Computed values

PbTi$_3$O$_7$ in P2$_1$/m
functional: r²SCAN
shortest Ti–neighbor distance in the first coordination shell: 1.771 angstrom
longest Ti bond length in the first coordination shell: 2.288 angstrom

Hf$_2$Ti$_4$NiSb in Pm
functional: r²SCAN
shortest Ti–neighbor distance in the first coordination shell: 2.462 angstrom
longest Ti bond length in the first coordination shell: 3.237 angstrom